Calculated properties

According to HSE06, the (Al_Zr–V_O) defect complex in monoclinic ZrO2 (charge 0, spin 1/2, on the O site with 3 Zr at a mean 2.09 Å, about C1 symmetry, nucleus: O with 4 Zr at 2.16 to 2.28 Å, 2.23 Å from the atom with the most spin) has an isotropic ¹⁷O hyperfine coupling a of -6.68 MHz, an axial ¹⁷O hyperfine coupling b (A∥ = a + 2b) of -1.40 MHz, a quadrupole coupling eQVzz/h of ¹⁷O of -0.55 MHz, a field-gradient asymmetry η of 0.78, a net spin on the atom (in its Voronoi cell) of 0.010 electrons and a net s spin on the atom (in its PAW sphere) of 0.001 electrons.
According to HSE06, the (Ca_Hf–H_i) defect complex in monoclinic HfO2 (charge 0, spin 1/2, about C1 symmetry, nucleus: O with 1 H at 1.78 Å, 2 Hf at 2.02 to 2.07 Å and 1 Ca at 2.24 Å, 2.76 Å from the atom with the most spin) (remark: this charge is never the stable one) has an isotropic ¹⁷O hyperfine coupling a of -4.05 MHz, an axial ¹⁷O hyperfine coupling b (A∥ = a + 2b) of -3.39 MHz, a quadrupole coupling eQVzz/h of ¹⁷O of 1.70 MHz, a field-gradient asymmetry η of 0.25, a net spin on the atom (in its Voronoi cell) of 0.018 electrons and a net s spin on the atom (in its PAW sphere) of 0.001 electrons.
At the PBEsol on HSE06 geometries level, the (C_Al–La_Al) defect complex in alpha-Al2O3 (space group R-3c) (charge +2, spin 1/2, about C1 symmetry, nucleus: O with 4 Al at 1.85 to 1.98 Å, 4.83 Å from the atom with the most spin) shows an isotropic ¹⁷O hyperfine coupling a of -2.45 MHz, an axial ¹⁷O hyperfine coupling b (A∥ = a + 2b) of -4.05 MHz, a quadrupole coupling eQVzz/h of ¹⁷O of 1.95 MHz and a net spin on the atom (in its Voronoi cell) of 0.024 electrons.
According to HSE06, Ca on Ga's site next to a vacancy of Ga in beta-Ga2O3 (space group C2/m) (charge -1, spin 1/2, on the Ga site with 4 O at a mean 1.84 Å and the Ga site with 6 O at a mean 2.00 Å, about C1 symmetry, nucleus: O with 1 O at 1.30 Å and 1 Ga at 1.97 Å, 1.3 Å from the atom with the most spin) has an isotropic ¹⁷O hyperfine coupling a of -44.6 MHz, an axial ¹⁷O hyperfine coupling b (A∥ = a + 2b) of -82.5 MHz, a quadrupole coupling eQVzz/h of ¹⁷O of -13.8 MHz, a field-gradient asymmetry η of 0.80, a net spin on the atom (in its Voronoi cell) of 0.468 electrons and a net s spin on the atom (in its PAW sphere) of 0.008 electrons.